Computed values

ordered Si0.25Ge0.75 (P-4m2) | r²SCAN (remark: without LO-TO splitting) | highest optical phonon frequency at Γ: 403 1/cm
GeSi3C3Sn (P3m1), uniaxial [0001] strain of -1% | GGA-PBEsol | V/N: 14 Å³ per atom